According to rev-vdW-DF2, the band of the O-C stretch of CH bonded to two C and O (mixed with the rock of CH3 bonded to C; the higher in wavenumber of 2 such; one mode per cell) at the reacting site after the step O-SiMe3* + [AlMe2(OiPr)]2 → O-Al2Me3(OiPr)2* + SiMe4 (earlier: SiMe3(NMe2) binds at O-H and loses NMe2 as HNMe2) on α-cristobalite SiO2(101) with 4.9 single silanols per nm² (1.6 nm² cell) (remark: the product may have lower forms) has an average length of the bonds undergoing the stretching vibration of 1.457 Å.